Simulation summary

According to ωB97M-V//ωB97X-D3(BJ), gaseous GaF3(PMe3) (name: trifluoro(trimethylphosphine)gallium) has a P 3p share of the orbital emptied by vertical ionization of 41 %, a F 2p share of the orbital emptied by vertical ionization of 28 %, a C 2p share of the orbital emptied by vertical ionization of 10 %, a H 1s share of the orbital emptied by vertical ionization of 8 %, a P 3s share of the orbital emptied by vertical ionization of 4 % and a root-mean-square radius of the orbital emptied by vertical ionization of 2.1 Å. At the harmonic transition-state theory on optB88-vdW//rev-vdW-DF2 level, SiCl* → Cl* + Si* on Mo(110) (remark: the same calculation in rev-vdW-DF2 missed its lab check on barriers; the saddle is mainly another motion than the bond's breaking) shows a log10 of the forward rate constant in s⁻¹ (200 °C) of 8.3, a log10 of the forward rate constant in s⁻¹ (300 °C) of 9.0, a log10 of the forward rate constant in s⁻¹ (400 °C) of 9.5 and a log10 of the backward rate constant in s⁻¹ (300 °C, per site at unit coverages) of 2.3.